Simulation summary

At the r2SCAN+rVV10 level, the band of the Si-H stretch of SiH2 bonded to two Si (4 modes per cell) at the reacting site before the step H* + H* → H2(g) (with one atom from each of two neighbouring top atoms that aren't dimerised (SiH-H and SiH-H); each site atom also has an outer H) on H-covered Si(001)-2×1 (2.4 nm² cell) shows a mean harmonic wavenumber weighted by IR intensity of 2171 cm⁻¹, a Morse-corrected vibrational frequency of 2093 cm⁻¹ and a harmonic wavenumber after deuteration (H → D) of 1560 cm⁻¹.